{"formula": "V_O–S complex near the a-Al₂O₃/a-SiO₂ interface", "case": "0.6 Å into the a-Al₂O₃ from interface 1", "xc": "TASK", "remark": "one site in one model; one charge is only metastable; the glass itself may hold the carrier; includes a wider rearrangement of the stack; its depth differs with its charge; the same calculation in HSE06 missed its lab check", "(+3/+2) charge transition level above the VBM of amorphous Al₂O₃ [eV]": -0.43}